Simulation summary

## Ru(dmbd)(CO)3 adsorbed on Ru(0001) precovered with 7.5 H per nm², 1.59 nm² cell, dmbd: 2,3-dimethylbutadiene
rev-vdW-DF2 results
remark: this method missed its lab check on clean surfaces; a ligand is bound by another atom than usual; an adsorbed state may be short-lived
E_ads − E_ads(clean surface), positive if weaker: 0.27 eV

## H2 adsorbed on ethylbenzene-precovered Mo(110) (2.3 PhEt/nm²), 1.75 nm² cell, PhEt: ethylbenzene
optB88-vdW//rev-vdW-DF2 results
remark: the same calculation in rev-vdW-DF2 missed its lab check on clean surfaces; it may split as it lands; the clean surface's cell may differ in width
E_ads − E_ads(clean surface), positive if weaker: -0.03 eV